Computed values

O-site F dopant in a-InGaZnO4 (3 K/ps quench), EF − E_CBM = 0, vs. ½F2 and ½O2
functional: HISS
remark: a learned potential made the glass; not checked against measurements; some sites trap no further electrons; some of its traps are shallow in r2SCAN, and may ionise in a larger cell
standard deviation over sites of the formation energy (charge -1): 0.57 eV